DFT results

Co substituting for Si at the Σ9 (221)[1-10] symmetric tilt grain boundary in fluorite CoSi2, 2.36 solute atoms per nm² | PBEsol + Landauer transport (remark: the same calculation in r2SCAN missed its lab check on pure metals' clean boundaries; a lower, rearranged form isn't counted; what a magnetic solute adds depends strongly on the functional; the functionals differ on the solute's moment; may not be converged; its magnetic state is unsure) | spin-up specific resistance: 5.41 fΩ m² | spin-down RA product: 5.41 fΩ m²